Task: estimate the rev-vdW-DF2 result for *C$_{2}$H$_{5}$ + *O → *C$_{2}$H$_{4}$ + *OH on Mo(111) (remark: this method missed its lab check).
Answer: E$_{TS}$ − E$_{IS}$, with the reactants adsorbed separately as the initial state 0.96 eV

Task: estimate the rev-vdW-DF2 result for *CH$_{3}$C(O)$_{2}$CHC(CH$_{2}$)O + *O → *CH$_{3}$C(O)$_{2}$CC(CH$_{2}$)O + *OH on Rh(211) (remark: this method missed its lab check).
Answer: E$_{TS}$ − E$_{IS}$, with the reactants adsorbed separately as the initial state 1.64 eV

Q: What does r2SCAN+rVV10//rev-vdW-DF2 give for MoO$_{2}$Br$_{2}$* + H* → MoO$_{2}$Br* + HBr* on Si-terminated tetragonal MoSi$_{2}$(112) (remark: the same calculation in rev-vdW-DF2 missed its lab check)?
A: The E$_{TS}$ − E$_{IS}$, with the reactants adsorbed separately as the initial state is 1.36 eV.

Q: What does optB88-vdW//rev-vdW-DF2 give for *NH$_{2}$ + *O → *NH + *OH on Ru(10$\bar{1}$1) (remark: the same calculation in rev-vdW-DF2 missed its lab check; the barrier may be too low, as DFT didn't follow the whole path)?
A: The E$_{TS}$ − E$_{IS}$, with the reactants adsorbed separately as the initial state is 0.93 eV.

Q: What does optB88-vdW//rev-vdW-DF2 give for the reaction CH2C* + O* → CHC* + OH* on Pt(111) (remark: the same calculation in rev-vdW-DF2 missed its lab check)?
A: The E$_{TS}$ − E$_{IS}$, with the reactants adsorbed separately as the initial state is 1.50 eV.

Task: estimate the optB88-vdW//rev-vdW-DF2 result for H$_{2}$O* + I* -> HI* + OH* on Al/Ni-terminated NiAl (110) (remark: the same calculation in rev-vdW-DF2 missed its lab check).
Answer: E$_{TS}$ − E$_{IS}$, with the reactants adsorbed separately as the initial state 1.07 eV

Q: What does rev-vdW-DF2 give for cyclo[CCCH$_{2}$CH$_{2}$CCHCH$_{2}$CH$_{2}$]* + O* → cyclo[CCCH$_{2}$CH$_{2}$CCCH$_{2}$CH$_{2}$]* + OH* on Ir(211) (remark: this method missed its lab check; a much lower path may exist)?
A: The E$_{TS}$ − E$_{IS}$, with the reactants adsorbed separately as the initial state is 2.12 eV.

Task: estimate the RPBE//rev-vdW-DF2 result for Al(CH$_{3}$)$_{2}$(ads) + TiCl$_{4}$(ads) → Al(CH$_{3}$)$_{2}$Cl(ads) + TiCl$_{3}$(ads) on Al-terminated γ-TiAl(110) (remark: may include the slab's own magnetism; only an estimate, as no saddle converged).
Answer: E$_{TS}$ − E$_{IS}$, with the reactants adsorbed separately as the initial state 0.41 eV

Task: estimate the rev-vdW-DF2 result for the reaction Al(CH3)2Cl2* + Cu* → Al(CH3)Cl2* + Cu(CH3)* on Al-terminated θ-CuAl2(001) (remark: this method missed its lab check; the surface itself rearranges).
Answer: E$_{TS}$ − E$_{IS}$, with the reactants adsorbed separately as the initial state 1.00 eV

Task: estimate the r2SCAN+rVV10//rev-vdW-DF2 result for *CH$_{3}$CH(CH$_{3}$)NC(CH$_{3}$)O + *O → *CH$_{3}$CH(CH$_{2}$)NC(CH$_{3}$)O + *OH on Co(0001) (remark: the same calculation in rev-vdW-DF2 missed its lab check).
Answer: E$_{TS}$ − E$_{IS}$, with the reactants adsorbed separately as the initial state 1.47 eV

Task: estimate the optB88-vdW//rev-vdW-DF2 result for WCl$_{5}$* + SiI$_{3}$* → WCl$_{4}$* + SiClI$_{3}$* on tetragonal WSi$_{2}$(112) (Si termination) (remark: the same calculation in rev-vdW-DF2 missed its lab check; a much lower path may exist; a reactant or product has no intact minimum; further bonds break past the saddle).
Answer: E$_{TS}$ − E$_{IS}$, with the reactants adsorbed separately as the initial state 1.19 eV

Q: What does optB88-vdW//rev-vdW-DF2 give for the surface reaction HCl* + O* → OH* + Cl* on the Cu(111) surface (remark: the same calculation in rev-vdW-DF2 missed its lab check; the top lies below the separated reactants or products)?
A: The E$_{TS}$ − E$_{IS}$, with the reactants adsorbed separately as the initial state is -0.02 eV.

Task: estimate the optB88-vdW//rev-vdW-DF2 result for the reaction H2* + Cl* → HCl* + H* on Al/Rh-terminated RhAl(110) (remark: the same calculation in rev-vdW-DF2 missed its lab check).
Answer: E$_{TS}$ − E$_{IS}$, with the reactants adsorbed separately as the initial state 1.30 eV

Q: What does RPBE//rev-vdW-DF2 give for the reaction Ta(CH$_{3}$)Cl$_{4}$* + H* → TaCl$_{4}$* + CH$_{4}$* on Al-terminated Al$_{3}$Ta(110) (remark: a lower minimum lies just before the saddle)?
A: The E$_{TS}$ − E$_{IS}$, with the reactants adsorbed separately as the initial state is 0.49 eV.

Q: What does optB88-vdW//rev-vdW-DF2 give for the reaction TiCl4* + SiI3* → TiCl3* + SiClI3* on Si-terminated TiSi(210) (axes b < c < a) (remark: the same calculation in rev-vdW-DF2 missed its lab check; an adsorbate has partly split; close to its periodic image, so may depend on the cell's size; only an estimate, as no saddle converged)?
A: The E$_{TS}$ − E$_{IS}$, with the reactants adsorbed separately as the initial state is 1.57 eV.

Task: estimate the optB88-vdW//rev-vdW-DF2 result for the reaction Ni(dmap)2* + H* → Ni(dmap)* + Hdmap* on Ni-terminated δ-Ni2Si(100) (axes b < a < c) (Hdmap: 1-dimethylamino-2-propanol, dmap: 1-dimethylamino-2-propoxide) (remark: the same calculation in rev-vdW-DF2 missed its lab check; a lower path, on which other bonds change too, may exist; only an estimate, as no saddle converged).
Answer: E$_{TS}$ − E$_{IS}$, with the reactants adsorbed separately as the initial state 1.22 eV